At the ωB97X-D3(BJ) level, the abstraction reaction Al(CH₃)₂Cl + NH₂ → Al(CH₂)(CH₃)Cl + NH₃ in the gas phase shows a Hirshfeld partial charge on the Al atom of the first product of 0.55 e, a N–H internuclear separation for the new bond in the second-listed product of 1.01 Å, a second-product Mayer bond order for the newly created N–H bond of 1.00 and a q(N) (Hirshfeld, second product) of -0.33 e.